At the AM05 level, SnZn4Se5 (I-4) (remark: doubtful: it includes the strain energy of another functional's geometry) shows a formation energy of -0.5 eV/atom.

At the AM05 level, Nb2W3Co4 (P-3m1) (remark: doubtful: it includes the strain energy of another functional's geometry) shows a formation energy of 0.2 eV/atom.

At the r2SCAN+D3(BJ)-ATM level, SiGe₅O₁₂ (P1) (remark: doubtful: it includes the strain energy of another functional's geometry) shows a formation energy of -2.0 eV/atom.

At the PET-OMat-S (machine-learned potential) level, Rb₂H₂Te (C2/c) shows a formation energy of -0.6 eV/atom.

According to DFT-LDA, AlGa₂Cu₃ (P4/mmm) has a formation energy of -0.1 eV/atom.

According to PET-OMAD-S (machine-learned potential), La6Ge2Se3S (C2) has a formation energy of -1.6 eV/atom.

According to WC, Al₄Rh₃Ru (Pmmm) has a formation energy of -1.0 eV/atom.

At the r2SCAN meta-GGA level, V2Ni2PtPd (Pmm2) shows a formation energy of -0.3 eV/atom.

According to r2SCAN meta-GGA, AlPO4 (Cmmm) has a formation energy of -2.6 eV/atom. In experiments on AlPO4 (phase not stated), the formation enthalpy is -1733.8 kJ/mol (single crystal, 298 K).

At the r2SCAN+D4 level, ZnMgS2 (P4/mmm) shows a formation energy of -1.2 eV/atom.

At the r2SCAN meta-GGA level, AgSrO₂ (P4/mmm) shows a formation energy of -1.7 eV/atom.

According to DFT-LDA, SnSrS₂ (Pm) has a formation energy of -1.4 eV/atom.

According to DFT-LDA, Te₄Sb₃AsBr₄ (Cm) has a formation energy of -0.4 eV/atom.

At the r2SCAN+D3(BJ) level, Na₂K₂SeTe (P4mm) shows a formation energy of -1.3 eV/atom.

According to HSE06 hybrid DFT, AgNi₂Ge (P4/mmm) (remark: doubtful: it relaxed to a cell whose proportions differ from the given one's by over 8%) has a formation energy of 0.0 eV/atom.

According to r2SCAN meta-GGA, Nb₃Hf₂N₄ (P3̄m1) has a formation energy of -1.4 eV/atom.

At the r2SCAN+rVV10 level, ZrAlNaO₄ (I4̄) (remark: doubtful: it includes the strain energy of another functional's geometry) shows a formation energy of -3.1 eV/atom.

At the DFT-LDA level, Na₂GeBr₄ (Cmmm) shows a formation energy of -1.4 eV/atom.

At the r2SCAN meta-GGA level, Rb2Sb2STe3 (P1) shows a formation energy of -0.7 eV/atom.

At the r2SCAN meta-GGA level, Pd₃CoSi₈ (Cmmm) shows a formation energy of -0.2 eV/atom.

At the DFT (PBEsol) level, K₄SiGeAs₄ (I222) shows a formation energy of -0.4 eV/atom.

At the optB86b-vdW level, Al₄W₂Nb₃Ti₃ (I4/mmm) shows a formation energy of -0.2 eV/atom.

At the DFT (PBEsol) level, ZnHgMg₂Te₄ (P4̄m2) shows a formation energy of -0.5 eV/atom.

According to PET-OMat-S (machine-learned potential), Ti5Ni3 (P4/mmm) has a formation energy of -0.3 eV/atom.